First-principles data

With r²SCAN+rVV10, we obtain for Gd/Ag(111) (single adatom) a minimum adatom–Ag distance in the ground-state adsorption geometry of 2.84 angstrom, a height above the topmost atom of the clean surface at the most stable adsorption site of 2.17 angstrom, a net atomic charge from Bader analysis at the most stable site of 1.23 e, an absolute Hirshfeld spin moment of the adatom at its most stable site of 7.76 μB and a ΔE_hcp-fcc of -0.008 eV.
Calculations on Va_N-mediated C_N diffusion in cubic ZrN (path: the lowest for long-range travel) with DFT (PBEsol) (remark: a rival form or path lies close; not checked against measurements) yield a ΔP_min, lowest principal value of the transition-state elastic dipole tensor less the orientational average of the ground-state one (P > 0 for expansion) of -11.5 eV, a middle principal value of the elastic dipole difference between the transition state and the orientational average of the ground state, positive for expansion of 7.9 eV and a largest principal value of the saddle-point elastic dipole tensor relative to the orientationally averaged ground-state dipole tensor (positive for lattice expansion) of 26.7 eV.
Calculations on the initial uptake of Mo(CO)6 with no inhibitor on Cl-terminated Si(100)-(2×1) (one Cl per dimer atom) vs. a-SiO2 (4.1 OH/nm²) (precursor at 10 Pa) with transition-state theory on optB88-vdW//r²SCAN+rVV10 (no better than guessing on published processes) (remark: r2SCAN+rVV10 missed its lab check on sticking probabilities; first steps on ideal surfaces, not a film's selectivity; one patch of a glass that a learned potential made; the slab has a lower form; this approach missed its lab check on selectivity) yield a log10 of the uptake rate on Cl-terminated Si normalized to that on SiO2 at 150 °C of -9.3, a log10 of the uptake rate on Cl-terminated Si normalized to that on SiO2 at 250 °C of -7.2 and a log10 of the uptake rate on Cl-terminated Si normalized to that on SiO2 at 350 °C of -5.8.
With r²SCAN ΔSCF on r²SCAN+rVV10 geometries, we obtain for a surface O atom (bonded to Zn, and to Mo of the adsorbate; 0.2 Å below the adsorbate-free surface's top heavy atom) beside intact adsorbed MoF6 on amorphous InGaZnO4 with 6.9 OH per nm² (coverage 0.86 per nm²) (remark: its lab check passed, but had no case like this; one small patch, and a learned potential made the glass; the surface is metastable, as it has a lower form; at best metastable, as a reacted form is lower; a bond of the surface opens; less sure, as electrons probably drifted into a level that the hole pulls down) a BE(O 1s) relative to E_vac of the surface prior to adsorption (single-line experimental calibration) of 536.35 eV, a binding energy offset of the oxygen 1s photoemission peak from the substrate's own peak of 1.80 eV and an O 1s core-level shift from the substrate line (final-state part only) of 0.13 eV.